Relaxed structures from a DFT study of an O vacancy near the interface of amorphous ZrO2 on amorphous Al2O3

They can include metastable forms and reference structures, such as a clean host or a free molecule. Learned potentials proposed many of the starting structures, and made any amorphous part.

A periodic cell (Al52O157Zr40, charge +2), relaxed in r2SCAN:
249
Lattice="11 0 0 0 11 0 0 0 23.5601" pbc="T T T"
O 0.714 4.495 0.087
Zr 0.028 6.526 0.171
Zr 1.124 9.464 0.276
Zr 4.612 2.233 0.443
O 2.325 0.138 0.478
O 9.603 3.076 0.49
O 3.853 5.359 0.478
O 6.949 7.145 0.52
Zr 8.099 1.79 0.781
O 9.861 8.137 0.989
Zr 7.918 8.832 0.998
Zr 4.413 9.99 1.016
O 8.5 10.903 1.345
O 1.37 7.635 1.415
O 4.312 7.739 1.417
O 0.835 1.913 1.597
O 7.462 4.921 1.585
O 6.223 9.752 1.753
Zr 5.425 5.754 1.888
O 4.329 1.016 1.986
O 4.994 3.635 2.051
Zr 10.972 3.761 2.134
O 10.204 5.739 2.072
O 0.575 9.952 2.212
O 6.953 1.63 2.58
Zr 2.004 0.585 2.724
O 3.182 9.816 2.651
O 1.675 4.283 2.921
Zr 10.649 8.164 2.898
O 8.482 8.966 3.077
O 6.711 6.705 3.347
Zr 3.006 7.885 3.263
Zr 7.419 10.766 3.324
Zr 8.352 5.351 3.381
O 3.984 6.103 3.37
Zr 5.18 2.335 3.624
O 9.53 3.575 3.616
O 1.242 7.039 3.91
O 3.277 1.562 4.088
O 6.989 3.966 4.24
O 8.981 0.68 4.265
O 9.472 6.984 4.318
O 0.94 0.747 4.425
Zr 2.714 4.857 4.473
O 6.113 9.66 4.482
O 4.426 3.837 4.778
O 0.012 9.05 4.787
Zr 7.509 7.975 4.876
Zr 8.346 2.509 5.061
O 3.468 8.404 5.155
O 6.434 1.584 5.256
O 1.717 3.358 5.538
Zr 10.39 10.818 5.526
O 7.592 6.035 5.709
Zr 0.185 7.169 5.74
O 8.607 9.505 5.769
Zr 2.335 1.406 5.94
Zr 5.888 4.761 6.011
O 1.787 5.86 6.053
Zr 4.816 9.514 6.159
O 4.175 0.483 6.348
O 10.063 1.932 6.277
O 4.331 6.012 6.399
O 10.303 5.443 6.47
O 6.471 8.344 6.64
O 1.315 10.859 6.734
O 7.848 3.55 6.753
Zr 0.842 4.176 7.16
O 4.993 3.353 7.3
O 1.087 8.06 7.34
Zr 5.811 1.474 7.499
Zr 8.5 5.399 7.55
Zr 3.013 6.93 7.551
O 9.975 10.46 7.624
O 7.814 0.795 7.657
Zr 7.87 9.558 7.685
O 1.718 2.377 7.884
O 8.918 7.537 7.943
O 6.481 5.406 7.996
O 3.727 8.805 7.982
O 5.855 10.381 7.964
Zr 9.58 1.577 8.234
O 10.206 3.697 8.396
Zr 0.8 9.853 8.399
O 1.648 5.519 8.492
O 4.085 1.121 8.954
Zr 5.248 4.32 9.151
O 6.261 2.515 9.37
O 4.101 6.162 9.384
Zr 4.375 10.188 9.53
O 0.06 0.809 9.553
O 8.67 5.503 9.619
O 3.341 3.691 9.721
O 8.488 9.489 9.695
Zr 2.283 1.841 9.792
O 2.216 10.509 9.776
Zr 9.438 7.507 9.949
O 0.11 8.717 10.001
O 8.995 2.242 10.115
O 5.809 8.608 10.131
Zr 9.88 4.078 10.376
Zr 2.255 5.344 10.405
O 2.304 7.428 10.533
O 1.028 3.668 10.619
O 5.83 0.038 10.83
O 10.737 6.021 11.03
Zr 4.408 7.497 11.023
Zr 5.617 2.011 11.235
O 5.481 4.16 11.285
Zr 7.279 9.665 11.294
Zr 10.156 0.98 11.474
O 3.664 1.682 11.54
O 8.286 7.631 11.544
Zr 1.55 9.115 11.508
O 3.672 9.335 11.46
O 1.227 1.482 11.902
O 8.209 0.472 12.013
O 10.178 3.057 12.219
O 3.443 5.807 12.234
O 10.869 10.153 12.258
Al 0.957 3.251 12.41
O 5.747 6.923 12.407
Al 5.397 5.192 12.742
Al 10.855 6.274 12.784
Al 2.723 1.219 13.003
O 1.073 7.576 12.97
O 6.427 2.164 13.111
Al 7.463 7.03 13.055
O 0.998 4.94 13.162
O 7.148 5.116 13.198
O 7.171 9.034 13.209
O 2.09 10.409 13.399
Al 8.1 1.39 13.594
Al 2.494 6.653 13.588
O 2.236 2.901 13.675
O 9.345 6.136 13.662
O 9.912 0.908 13.809
O 4.214 0.563 13.903
O 3.626 8 14.017
Al 0.287 10.661 13.997
Al 8.439 4.638 14.237
Al 3.628 9.844 14.333
Al 5.62 1.405 14.491
O 8.673 2.904 14.478
O 4.78 5.381 14.476
O 7.077 0.397 14.77
Al 6.907 9.594 14.835
Al 1.685 4.212 14.856
O 6.831 7.232 14.897
Al 4.992 7.274 14.994
Al 10.299 2.164 15.111
O 0.914 1.129 15.154
O 2.098 5.984 15.195
O 5.209 9.386 15.362
O 10.804 9.646 15.37
O 0.005 3.834 15.488
O 5.237 2.575 15.757
Al 4.634 4.264 15.809
O 8.226 9.117 15.912
O 3.021 10.387 15.933
O 8.405 5.178 15.98
Al 8.221 7.273 16.084
O 2.918 3.844 16.203
Al 1.975 0.669 16.41
O 9.995 7.048 16.372
O 9.651 1.222 16.474
Al 10.285 5.186 16.618
Al 9.292 10.406 16.562
O 4.317 7.06 16.654
Al 0.07 8.431 16.654
Al 2.38 6.26 17.006
Al 4.342 10.118 17.143
O 5.707 4.785 17.171
O 1.649 7.92 17.341
Al 5.537 2.213 17.523
Al 7.528 4.688 17.505
O 0.794 5.496 17.494
O 7.24 2.818 17.621
O 7.334 6.986 17.616
O 5.329 0.509 17.676
O 2.46 1.603 17.745
Al 8.553 1.661 17.754
O 10.394 9.709 17.785
O 8.008 10.992 17.785
Al 5.582 7.418 17.874
Al 2.559 3.437 17.966
O 9.619 4.386 18.104
O 5.459 9.127 18.098
O 3.168 5.248 18.348
O 2.866 10.117 18.348
O 4.363 3.077 18.638
Al 4.875 4.911 18.782
Al 6.726 10.259 18.753
Al 2.073 8.664 18.893
O 1.134 3.517 19.062
Al 0.152 5.036 19.185
O 9.196 2.022 19.322
O 7.598 5.085 19.26
Al 2.642 0.516 19.45
O 5.347 6.548 19.351
Al 7.975 6.957 19.422
Al 10.645 10.361 19.423
O 0.809 0.643 19.626
O 9.704 6.888 19.618
O 7.58 8.858 19.554
Al 8.802 3.81 19.747
O 0.643 8.986 19.87
O 3.027 7.907 20.134
O 6.649 0.401 20.22
O 1.061 6.223 20.21
Al 0.875 2.313 20.335
O 2.651 1.996 20.435
O 5.275 4.403 20.497
Al 3.886 3.184 20.644
Al 10.951 7.544 20.619
O 9.404 10.741 20.574
Al 8.225 1.234 20.671
O 10.254 4.189 20.706
O 3.707 10.634 20.712
O 7.766 2.984 20.963
Al 2.659 6.284 20.973
O 7.277 7.005 21.138
Al 5.773 6.069 21.153
Al 7.217 8.75 21.275
Al 3.948 8.878 21.327
Al 5.245 0.277 21.426
O 2.904 4.514 21.354
O 5.011 2.188 21.588
O 5.627 9.375 21.633
Al 6.347 3.424 21.815
O 4.363 6.936 21.868
O 0.401 2.376 22.063
O 0.066 8.066 22.319
Al 9.451 10.608 22.338
O 8.406 1.011 22.456
Al 10.332 3.84 22.526
O 6.449 5.042 22.518
O 8.305 9.28 22.561
O 2.012 6.392 22.719
O 9.4 5.482 22.905
O 3.136 8.883 23.009
O 0.018 10.934 23.022
Al 2.487 4.545 23.131
O 5.091 0.335 23.212
Al 1.254 1.519 23.433
O 2.747 2.765 23.416
O 6.54 2.704 23.487
Al 7.749 5.658 23.518
Al 3.508 7.079 23.499

A periodic cell (Al52O157Zr40), relaxed in r2SCAN:
249
Lattice="11 0 0 0 11 0 0 0 23.5601" pbc="T T T"
Al 3.325 7.086 0.045
O 0.729 4.466 0.127
Zr 0.06 6.513 0.158
Zr 1.129 9.414 0.346
Zr 4.642 2.237 0.434
O 9.62 3.066 0.484
O 3.772 5.361 0.523
O 7.102 7.177 0.545
O 2.323 0.106 0.555
Zr 8.13 1.782 0.787
O 10.106 8.243 1.041
Zr 8.053 8.846 1.008
Zr 4.478 9.954 0.999
O 1.698 7.514 1.236
O 4.395 7.734 1.396
O 8.582 10.919 1.408
O 0.847 1.899 1.644
O 7.461 4.926 1.597
O 6.319 9.752 1.698
Zr 5.377 5.77 1.884
O 4.364 1.048 1.994
O 5.014 3.655 2.031
O 10.236 5.821 2.114
Zr 10.995 3.764 2.156
O 0.783 9.758 2.372
O 6.975 1.627 2.611
Zr 2.067 0.555 2.749
O 3.356 9.849 2.687
O 1.622 4.285 3.049
Zr 10.656 8.02 3.06
O 8.504 8.917 3.098
Zr 2.99 7.91 3.224
Zr 7.427 10.751 3.319
Zr 8.3 5.325 3.402
O 3.951 6.122 3.367
O 6.668 6.68 3.382
Zr 5.155 2.38 3.625
O 9.483 3.55 3.572
O 1.288 7.017 3.857
O 3.251 1.597 4.09
O 8.958 0.672 4.325
O 6.959 3.964 4.269
O 0.931 0.734 4.441
O 9.391 6.942 4.405
O 6.101 9.652 4.467
Zr 2.631 5.008 4.585
O 4.38 3.902 4.744
Zr 7.446 7.951 4.908
O 10.952 8.948 4.947
Zr 8.318 2.505 5.076
O 3.442 8.421 5.146
O 6.38 1.591 5.276
O 1.764 3.426 5.638
Zr 10.399 10.803 5.555
O 7.486 6.031 5.793
O 8.578 9.492 5.759
Zr 2.285 1.439 5.951
Zr 5.798 4.784 6.035
O 1.553 5.955 6.147
Zr 10.838 7.164 6.113
Zr 4.752 9.541 6.134
O 4.1 0.506 6.301
O 10.011 2.004 6.32
O 10.14 5.173 6.3
O 4.142 5.982 6.382
O 6.442 8.395 6.671
O 7.662 3.475 6.787
O 1.261 10.888 6.766
Zr 0.699 4.159 7.211
O 4.813 3.396 7.326
Zr 5.727 1.558 7.477
O 1.067 8.139 7.464
Zr 8.461 5.234 7.619
Zr 2.888 6.972 7.588
Zr 7.77 9.787 7.601
O 9.898 10.539 7.614
O 7.755 0.895 7.717
O 9.398 7.249 7.738
O 1.542 2.366 7.932
O 5.778 10.47 7.901
O 6.391 5.376 8.04
O 3.718 8.823 7.964
Zr 9.531 1.713 8.312
O 10.014 3.789 8.463
O 1.507 5.543 8.535
Zr 0.709 9.935 8.475
O 3.991 1.147 8.872
Zr 5.1 4.343 9.179
O 6.185 2.584 9.345
O 4.003 6.192 9.412
O 8.364 9.312 9.466
Zr 4.295 10.204 9.508
O 10.95 0.814 9.574
O 8.536 5.543 9.674
Zr 2.241 1.853 9.799
O 3.173 3.739 9.831
O 2.171 10.55 9.768
Zr 9.448 7.457 9.892
O 5.712 8.59 10.12
O 0.035 8.772 10.053
O 8.929 2.308 10.254
Zr 2.02 5.398 10.455
O 5.866 0.058 10.636
O 2.246 7.44 10.57
O 0.768 3.747 10.679
Zr 9.615 4.159 10.793
O 10.672 6.146 11.042
Zr 4.369 7.496 11.064
Zr 5.658 1.986 11.224
Zr 7.256 9.665 11.172
O 5.432 4.113 11.364
O 3.626 9.334 11.429
Zr 10.175 0.936 11.528
O 3.73 1.612 11.467
O 8.271 7.769 11.476
Zr 1.484 9.047 11.627
O 1.317 1.481 11.787
O 8.226 0.337 11.968
O 3.353 5.791 12.25
O 5.887 6.689 12.317
O 10.893 10.162 12.299
O 10.255 2.748 12.44
Al 0.939 3.258 12.422
O 8.967 4.912 12.663
Al 5.048 5.183 12.724
Al 2.741 1.215 12.923
Al 10.407 6.274 12.889
O 0.881 7.541 13.017
O 6.48 2.005 13.065
Al 7.445 7.369 13.056
O 6.894 9.123 13.105
O 0.857 5.006 13.163
O 2.079 10.379 13.397
O 2.306 2.959 13.538
Al 8.078 1.149 13.638
Al 2.249 6.53 13.613
O 4.195 0.57 13.829
O 9.802 0.653 13.927
O 9.029 7.053 13.914
O 3.446 7.953 14.007
Al 0.31 10.622 14.081
Al 8.133 4.316 14.194
Al 3.543 9.894 14.399
Al 5.607 1.345 14.47
O 8.589 2.653 14.54
O 4.709 5.448 14.473
O 6.977 0.263 14.791
Al 1.667 4.027 14.905
O 6.663 7.367 14.873
Al 6.799 9.458 14.865
O 0.931 1.168 14.991
Al 4.822 7.29 15.011
Al 10.262 2.076 15.059
O 2.169 5.746 15.232
Al 5.769 4.324 15.334
O 5.056 9.36 15.345
O 10.934 3.773 15.405
O 10.878 9.593 15.432
O 5.308 2.578 15.702
Al 8.426 7.219 15.738
O 8.553 5.147 15.847
O 8.259 9.098 15.819
O 3.068 10.713 15.948
Al 2.205 1.253 16.223
O 2.469 3.087 16.188
O 10.136 6.984 16.363
O 9.779 1.17 16.524
Al 10.364 5.132 16.549
Al 9.346 10.349 16.544
O 4.292 7.059 16.691
Al 0.129 8.39 16.705
Al 2.457 6.193 16.984
O 5.931 4.821 17.072
Al 4.34 10.166 17.142
O 1.709 7.84 17.342
Al 5.633 2.22 17.463
Al 7.734 4.825 17.505
O 0.866 5.385 17.473
O 7.495 6.914 17.512
O 7.335 2.823 17.594
O 5.414 0.511 17.679
Al 8.625 1.643 17.74
Al 5.708 7.388 17.769
O 10.373 9.61 17.825
O 8.067 10.976 17.767
O 2.543 1.445 17.929
O 5.58 9.113 17.942
Al 2.597 3.292 17.974
O 9.639 4.406 18.074
O 3.264 5.055 18.136
O 3.025 9.981 18.394
O 4.486 3.031 18.616
Al 4.984 4.859 18.644
Al 6.756 10.26 18.696
Al 2.166 8.579 18.884
O 1.183 3.441 19.108
Al 0.223 4.964 19.153
O 9.227 2.021 19.331
O 7.663 5.095 19.29
O 5.395 6.516 19.254
Al 2.708 0.423 19.445
Al 8.022 6.973 19.39
Al 10.706 10.299 19.417
O 7.577 8.847 19.545
O 9.736 6.924 19.646
O 0.876 0.553 19.726
Al 8.833 3.802 19.756
O 0.736 8.937 19.857
O 1.142 6.183 20.129
O 3.097 7.837 20.146
O 6.694 0.364 20.232
Al 0.99 2.222 20.372
O 5.338 4.4 20.45
O 2.751 1.929 20.47
Al 3.977 3.149 20.581
Al 0.033 7.501 20.595
O 9.455 10.721 20.561
Al 8.261 1.216 20.666
O 10.278 4.218 20.712
O 3.769 10.571 20.742
O 7.825 2.975 21.001
Al 2.719 6.237 20.973
Al 5.776 6.068 21.119
O 7.284 6.996 21.124
O 2.976 4.457 21.334
Al 7.258 8.738 21.279
Al 5.288 0.246 21.432
Al 3.998 8.813 21.363
O 5.078 2.183 21.59
O 5.676 9.344 21.713
Al 6.387 3.434 21.811
O 4.364 6.9 21.91
O 0.439 2.359 22.078
O 0.097 8.025 22.306
Al 9.515 10.598 22.311
O 8.443 0.977 22.466
Al 10.356 3.822 22.516
O 6.446 5.05 22.533
O 1.974 6.302 22.631
O 8.39 9.255 22.558
O 9.428 5.471 22.935
O 3.128 8.881 23.014
Al 2.495 4.502 23.102
O 0.046 10.917 23.075
O 5.106 0.343 23.22
O 2.756 2.73 23.437
Al 1.265 1.491 23.474
O 6.581 2.706 23.497
Al 7.765 5.649 23.523

A periodic cell (Al52O157Zr40, charge +1, net moment 1 μB), relaxed in r2SCAN:
249
Lattice="11 0 0 0 11 0 0 0 23.5601" pbc="T T T"
O 0.712 4.468 0.138
Al 3.298 7.094 0.084
Zr 0.034 6.52 0.172
Zr 4.635 2.202 0.425
Zr 1.114 9.421 0.357
O 9.603 3.062 0.495
O 3.751 5.368 0.549
O 7.067 7.185 0.547
O 2.31 0.105 0.568
Zr 8.13 1.748 0.8
O 10.075 8.259 1.027
Zr 8.009 8.875 1.011
Zr 4.468 9.946 1.056
O 1.666 7.521 1.276
O 4.369 7.736 1.437
O 8.591 10.899 1.412
O 0.841 1.91 1.643
O 7.435 4.939 1.599
O 6.306 9.779 1.744
Zr 5.36 5.767 1.891
O 4.339 1.019 1.996
O 4.997 3.628 2.025
O 10.202 5.832 2.109
Zr 10.992 3.77 2.153
O 0.734 9.798 2.369
O 6.951 1.58 2.595
Zr 2.06 0.566 2.748
O 3.314 9.829 2.746
Zr 10.603 8.084 3.042
O 1.609 4.303 3.064
O 8.477 8.907 3.094
Zr 2.958 7.899 3.288
Zr 8.302 5.336 3.385
O 3.925 6.111 3.387
O 6.638 6.682 3.395
Zr 7.448 10.743 3.433
Zr 5.176 2.342 3.593
O 9.488 3.59 3.573
O 1.206 7.104 3.922
O 3.26 1.593 4.088
O 9.065 0.774 4.17
O 6.95 3.943 4.236
O 0.951 0.759 4.448
O 9.361 6.963 4.399
O 6.007 9.567 4.43
Zr 2.675 4.936 4.601
O 4.406 3.845 4.752
Zr 7.423 7.941 4.886
Zr 8.333 2.515 5.032
O 10.839 8.994 4.959
O 6.472 1.475 5.212
O 3.406 8.34 5.261
Zr 10.377 10.877 5.512
O 8.4 9.755 5.607
O 1.766 3.395 5.665
O 7.483 6.014 5.765
Zr 2.319 1.431 5.952
Zr 5.825 4.749 6.013
Zr 10.886 7.159 6.026
O 1.583 5.924 6.11
Zr 4.768 9.534 6.125
O 4.145 0.504 6.279
O 9.969 1.977 6.31
O 10.152 5.186 6.265
O 4.159 5.924 6.375
O 6.476 8.39 6.673
O 7.618 3.469 6.752
O 1.279 10.902 6.762
Zr 0.684 4.17 7.21
O 4.811 3.36 7.313
O 1.079 8.143 7.401
Zr 5.758 1.551 7.476
Zr 2.909 6.999 7.499
Zr 8.47 5.249 7.573
Zr 7.784 9.808 7.564
O 9.893 10.504 7.561
O 9.367 7.306 7.662
O 7.763 0.909 7.801
O 5.79 10.467 7.891
O 1.469 2.364 7.964
O 6.394 5.355 8.031
O 3.727 8.825 7.982
Zr 9.547 1.735 8.332
O 9.974 3.793 8.399
Zr 0.688 9.92 8.42
O 1.466 5.604 8.505
O 3.955 1.139 8.843
Zr 5.086 4.332 9.14
O 6.162 2.573 9.358
O 3.988 6.196 9.397
O 8.378 9.355 9.459
Zr 4.295 10.214 9.492
O 10.905 0.78 9.593
O 8.551 5.587 9.616
Zr 2.235 1.852 9.784
O 3.136 3.741 9.788
Zr 9.427 7.498 9.842
O 2.144 10.533 9.777
O 0.053 8.748 10.013
O 5.719 8.607 10.108
O 8.955 2.356 10.286
Zr 2.027 5.407 10.387
O 5.85 0.074 10.639
O 2.241 7.446 10.626
O 0.705 3.864 10.715
Zr 9.466 4.246 10.892
Zr 4.369 7.51 11.032
O 10.517 6.213 11.169
Zr 7.262 9.683 11.151
Zr 5.685 1.992 11.253
O 5.39 4.1 11.33
O 8.218 7.777 11.407
O 3.654 9.365 11.415
Zr 10.164 1.014 11.548
O 3.739 1.641 11.468
Zr 1.525 9.144 11.54
O 1.298 1.555 11.78
O 8.189 0.401 11.98
O 3.313 5.78 12.249
O 5.854 6.671 12.281
O 10.9 10.2 12.265
Al 0.907 3.357 12.429
O 10.229 2.845 12.524
O 8.366 4.731 12.547
Al 4.968 5.181 12.635
Al 2.73 1.266 12.917
Al 10.599 6.524 12.931
Al 7.464 7.298 12.975
O 6.466 2.106 13.144
O 0.976 7.669 13.073
O 6.948 9.084 13.081
O 0.806 5.108 13.221
O 2.101 10.4 13.373
O 2.28 3.021 13.533
Al 2.29 6.561 13.617
Al 8.076 1.164 13.652
O 4.189 0.601 13.831
O 9.08 6.947 13.825
O 9.816 0.67 13.917
O 3.506 7.926 13.982
Al 0.325 10.61 14.054
Al 8.194 4.246 14.225
O 4.846 5.32 14.399
Al 3.574 9.892 14.369
Al 5.604 1.339 14.494
O 8.576 2.615 14.64
O 6.978 0.255 14.774
O 6.727 7.266 14.805
Al 6.841 9.458 14.812
Al 1.678 4.033 14.933
O 0.961 1.15 14.99
Al 4.896 7.326 14.983
Al 10.293 2.048 15.081
O 2.252 5.731 15.227
O 5.11 9.302 15.266
O 10.934 3.763 15.409
O 10.886 9.578 15.411
Al 5.658 4.251 15.489
Al 8.423 7.181 15.701
O 5.291 2.526 15.771
O 8.501 5.135 15.803
O 8.277 9.06 15.779
O 3.118 10.683 15.944
Al 2.234 1.227 16.224
O 2.485 3.073 16.195
O 10.143 6.955 16.305
O 9.804 1.134 16.537
Al 10.373 5.12 16.542
Al 9.354 10.317 16.537
O 4.348 7.008 16.643
Al 0.14 8.366 16.685
Al 2.476 6.179 16.984
O 5.924 4.8 17.134
Al 4.32 10.153 17.198
O 1.726 7.825 17.332
Al 5.638 2.175 17.546
Al 7.743 4.825 17.525
O 0.868 5.383 17.463
O 7.505 6.872 17.5
O 7.331 2.793 17.608
O 5.414 0.472 17.729
Al 8.631 1.613 17.739
O 8.062 10.943 17.746
Al 5.719 7.355 17.772
O 10.373 9.57 17.812
O 2.558 1.421 17.931
O 5.576 9.081 17.921
Al 2.596 3.269 17.992
O 9.608 4.409 18.038
O 3.27 5.037 18.134
O 2.998 9.965 18.412
O 4.479 3.012 18.651
Al 4.973 4.842 18.701
Al 6.755 10.231 18.696
Al 2.151 8.554 18.898
O 1.16 3.433 19.092
Al 0.211 4.972 19.16
O 9.224 2.004 19.331
O 7.656 5.075 19.307
O 5.394 6.506 19.267
Al 8.024 6.945 19.407
Al 10.694 10.28 19.409
Al 2.685 0.413 19.469
O 7.573 8.812 19.535
O 9.747 6.877 19.628
O 0.853 0.548 19.714
Al 8.817 3.776 19.767
O 0.717 8.919 19.855
O 1.145 6.176 20.135
O 6.69 0.34 20.23
O 3.089 7.829 20.161
Al 0.954 2.221 20.37
O 2.718 1.93 20.474
O 5.316 4.393 20.481
Al 3.95 3.138 20.624
Al 0.021 7.484 20.603
O 9.441 10.697 20.551
Al 8.253 1.195 20.671
O 10.267 4.204 20.705
O 3.746 10.566 20.756
O 7.802 2.951 20.995
Al 2.709 6.237 21.006
O 7.285 6.979 21.136
Al 5.766 6.062 21.152
Al 7.251 8.724 21.276
Al 5.28 0.22 21.439
O 2.956 4.457 21.357
Al 3.981 8.804 21.386
O 5.064 2.163 21.604
O 5.666 9.328 21.685
Al 6.381 3.414 21.833
O 4.351 6.893 21.931
O 0.423 2.361 22.082
O 0.074 8.018 22.304
Al 9.512 10.578 22.306
O 8.446 0.963 22.465
Al 10.339 3.819 22.529
O 6.437 5.035 22.547
O 8.371 9.25 22.553
O 1.957 6.308 22.657
O 9.413 5.468 22.934
O 3.116 8.875 23.038
Al 2.481 4.502 23.127
O 0.048 10.914 23.056
O 5.09 0.302 23.227
O 2.752 2.727 23.44
Al 1.253 1.49 23.474
O 6.573 2.678 23.505
Al 7.75 5.663 23.528

A periodic cell (Al52O157Zr40, charge +2), relaxed in r2SCAN:
249
Lattice="11 0 0 0 11 0 0 0 23.5601" pbc="T T T"
O 0.678 4.49 0.142
Al 3.239 7.123 0.115
Zr 10.988 6.542 0.169
Zr 4.61 2.208 0.426
Zr 1.081 9.452 0.381
O 9.573 3.085 0.526
O 7.031 7.189 0.549
O 2.287 0.129 0.581
O 3.707 5.399 0.56
Zr 8.114 1.754 0.817
O 10.046 8.284 1.028
Zr 7.977 8.884 1.024
Zr 4.446 9.959 1.081
O 1.62 7.543 1.291
O 4.335 7.76 1.449
O 8.575 10.896 1.396
O 0.822 1.93 1.649
O 7.412 4.939 1.616
O 6.283 9.79 1.769
Zr 5.343 5.78 1.883
O 4.325 1.024 1.997
O 4.979 3.633 2.01
O 10.174 5.851 2.109
Zr 10.979 3.788 2.157
O 0.703 9.832 2.375
O 6.945 1.575 2.594
Zr 2.051 0.589 2.757
O 3.288 9.839 2.776
Zr 10.596 8.091 3.033
O 1.607 4.314 3.054
O 8.466 8.912 3.1
Zr 2.96 7.908 3.327
Zr 8.289 5.338 3.401
O 3.924 6.121 3.391
O 6.626 6.688 3.393
Zr 7.438 10.746 3.461
Zr 5.184 2.345 3.582
O 9.49 3.604 3.586
O 1.203 7.117 3.936
O 3.274 1.594 4.096
O 9.083 0.764 4.154
O 6.943 3.915 4.223
O 9.374 6.969 4.398
O 6.005 9.545 4.446
O 0.965 0.772 4.462
Zr 2.683 4.92 4.589
O 4.413 3.843 4.734
Zr 7.435 7.935 4.881
Zr 8.354 2.504 5.022
O 10.85 8.996 4.953
O 6.501 1.439 5.189
O 3.413 8.303 5.317
Zr 10.397 10.872 5.499
O 8.405 9.758 5.604
O 1.781 3.384 5.66
O 7.52 5.981 5.716
Zr 2.353 1.422 5.96
Zr 5.846 4.728 5.987
Zr 10.916 7.154 6.003
O 1.605 5.909 6.099
Zr 4.797 9.514 6.151
O 4.186 0.478 6.275
O 10.003 1.971 6.29
O 10.182 5.18 6.273
O 4.183 5.894 6.376
O 7.657 3.455 6.734
O 6.509 8.355 6.681
O 1.329 10.877 6.753
Zr 0.711 4.159 7.205
O 4.864 3.321 7.271
Zr 5.802 1.515 7.448
O 1.106 8.127 7.389
Zr 8.489 5.248 7.543
Zr 2.943 6.999 7.466
O 9.38 7.33 7.643
Zr 7.831 9.757 7.566
O 9.939 10.479 7.553
O 7.807 0.862 7.754
O 1.497 2.339 7.94
O 5.836 10.43 7.909
O 6.424 5.357 7.987
O 3.763 8.808 8.015
Zr 9.591 1.675 8.295
O 9.997 3.768 8.421
Zr 0.75 9.9 8.405
O 1.491 5.611 8.494
O 3.994 1.103 8.83
Zr 5.132 4.312 9.101
O 6.218 2.546 9.315
O 4.028 6.186 9.408
O 8.451 9.33 9.483
Zr 4.354 10.2 9.515
O 10.973 0.739 9.569
O 8.589 5.602 9.573
O 3.2 3.73 9.689
Zr 2.281 1.861 9.761
Zr 9.501 7.463 9.828
O 2.198 10.491 9.798
O 0.125 8.723 10.023
O 8.965 2.239 10.218
O 5.802 8.575 10.162
Zr 2.086 5.382 10.348
O 0.864 3.748 10.647
O 5.92 0.05 10.665
O 2.298 7.421 10.687
Zr 9.485 4.143 10.753
Zr 4.431 7.466 11.046
O 10.662 6.083 11.083
Zr 5.774 1.997 11.22
O 5.408 4.085 11.234
Zr 7.344 9.66 11.158
O 3.809 1.664 11.432
O 3.718 9.341 11.446
Zr 10.218 0.95 11.506
O 8.356 7.724 11.451
Zr 1.587 9.149 11.519
O 1.362 1.474 11.769
O 8.252 0.401 12.003
O 8.255 4.507 12.304
O 3.385 5.773 12.305
O 5.895 6.598 12.327
O 10.954 10.163 12.315
O 10.27 2.825 12.379
Al 0.971 3.249 12.359
Al 5.032 5.06 12.629
Al 10.76 6.369 12.832
Al 2.827 1.239 12.869
Al 7.518 7.197 12.961
O 6.527 2.164 13.121
O 1.033 7.588 13.087
O 7.12 9.017 13.094
O 0.84 4.943 13.229
O 2.165 10.442 13.437
O 2.299 2.934 13.549
Al 8.176 1.362 13.591
Al 2.453 6.657 13.627
O 9.159 6.374 13.708
O 4.302 0.612 13.787
O 9.912 0.786 13.902
Al 8.598 4.538 14.048
O 3.622 7.985 13.998
Al 0.368 10.66 14.076
O 4.993 4.727 14.307
Al 3.696 9.951 14.357
Al 5.697 1.394 14.475
O 8.701 2.838 14.539
Al 6.991 9.624 14.727
O 7.14 0.381 14.75
Al 1.663 4.12 14.805
O 6.806 7.11 14.76
Al 5.055 7.553 15.013
O 0.996 1.203 15.12
Al 10.322 2.104 15.133
O 5.295 9.358 15.135
O 2.312 5.784 15.2
O 10.852 9.614 15.403
O 0 3.801 15.481
Al 4.618 4.003 15.789
O 8.26 9.043 15.792
O 5.22 2.319 15.89
O 8.417 5.118 15.855
Al 8.253 7.161 15.931
O 3.275 10.727 15.965
O 2.83 3.344 16.123
Al 2.36 1.248 16.189
O 10.029 6.986 16.338
O 9.72 1.159 16.516
Al 9.311 10.345 16.536
Al 10.3 5.14 16.599
O 4.389 7.046 16.572
Al 0.069 8.395 16.676
Al 2.397 6.242 16.98
O 5.689 4.635 17.117
O 1.682 7.888 17.32
Al 7.527 4.652 17.409
Al 4.234 10.288 17.408
O 0.823 5.455 17.454
O 7.336 6.921 17.508
O 7.301 2.777 17.616
Al 5.605 2.192 17.656
O 7.989 10.944 17.74
Al 8.594 1.598 17.761
Al 5.606 7.425 17.828
O 10.323 9.606 17.809
O 2.513 1.542 17.877
O 5.354 0.522 17.995
Al 2.573 3.367 18.036
O 5.461 9.143 17.965
O 9.631 4.368 18.081
O 3.233 5.129 18.131
O 2.821 10.063 18.443
O 4.39 3.057 18.724
Al 4.927 4.879 18.765
Al 6.712 10.255 18.76
Al 2.047 8.596 18.923
O 1.136 3.505 19.087
Al 0.141 5.016 19.166
O 7.559 5.037 19.177
O 9.188 1.994 19.341
O 5.324 6.541 19.295
Al 7.929 6.9 19.387
Al 10.632 10.329 19.412
Al 2.586 0.493 19.52
O 7.508 8.795 19.528
O 9.667 6.823 19.604
O 0.769 0.629 19.692
Al 8.78 3.789 19.723
O 0.612 8.942 19.865
O 1.08 6.222 20.134
O 3.025 7.88 20.158
O 6.685 0.343 20.295
Al 0.848 2.311 20.38
O 2.624 1.989 20.497
O 5.27 4.427 20.527
Al 10.914 7.496 20.598
O 9.386 10.699 20.562
Al 8.229 1.22 20.706
Al 3.884 3.168 20.674
O 10.237 4.169 20.704
O 3.692 10.613 20.759
O 7.752 2.986 20.969
Al 2.638 6.287 21.021
O 7.234 6.955 21.123
Al 5.694 6.081 21.225
Al 7.204 8.712 21.278
O 2.894 4.504 21.36
Al 3.917 8.84 21.4
Al 5.243 0.233 21.451
O 5.015 2.18 21.612
O 5.611 9.328 21.655
Al 6.347 3.428 21.849
O 4.279 6.928 21.941
O 0.376 2.38 22.109
O 10.977 8.014 22.29
Al 9.474 10.577 22.321
O 8.456 1 22.478
Al 10.296 3.829 22.554
O 6.381 5.044 22.596
O 8.309 9.261 22.555
O 1.903 6.346 22.671
O 9.371 5.469 22.926
O 0.026 10.917 23.041
Al 2.442 4.531 23.143
O 3.069 8.902 23.052
O 5.064 0.299 23.232
O 2.73 2.752 23.432
Al 1.23 1.511 23.481
O 6.553 2.667 23.499
Al 7.722 5.661 23.554
